First-principles data

[PBEsol] RuCa2H6 (Fm-3m): static dielectric constant ε_0 = 11.6
[PBEsol] fergusonite lanthanum orthoniobate: static dielectric constant ε_0 = 23.9; vs observed: static permittivity = 19.3 (ceramic, at microwave frequency)
[r2SCAN] WScAcO6 (P312): static dielectric constant ε_0 = 23.2
[PBEsol] GaSi3C3N (Pm): static dielectric constant ε_0 = 10.8
[PBEsol] Zn2Ge2P3Sb (C2) (remark: doubtful): static dielectric constant ε_0 = 16.6
[PBEsol] NbMg2N3 (C2/m) (remark: doubtful): static dielectric constant ε_0 = 97.2
[PBEsol] ordered Al0.5In0.5O (I4mm), -2% strain applied along the [110] axis: static dielectric constant ε_0 = 9.8
[PBEsol] Ga2InYN4 (I-4): static dielectric constant ε_0 = 12.5
[r2SCAN] BaSeBr (Immm), [010] axis strained by -4.5%, remaining dimensions unchanged: static dielectric constant ε_0 = 6.8
[PBEsol] Mg2Zn2S3Se (P3m1), +1% uniaxial strain along [11-20]: static dielectric constant ε_0 = 8.3
[r2SCAN] MgSc2GeO6 (R3), on the lattice of MgSc2SnO6: static dielectric constant ε_0 = 18.9
[r2SCAN+D4] Mg2SiO4 (Fd-3m): static dielectric constant ε_0 = 7.4; vs observed: Mg2SiO4 (forsterite, orthorhombic, Pnma): static permittivity = 6.2
[PBEsol] MgSrSbH (P3m1): static dielectric constant ε_0 = 18.7
[PBEsol] zinc-blende GaN (F-43m), +3% shear strain between [110] and [001]: static dielectric constant ε_0 = 10.5; vs observed: unstrained GaN (zincblende, F-43m): static permittivity = 9.4 (300 K)
[PBEsol] B2 barium monotelluride, (001)-plane biaxial strain: -1.5% (remark: doubtful): static dielectric constant ε_0 = 27.6
[PBEsol] Na2ZnSiSe4 (I-42m): static dielectric constant ε_0 = 12.5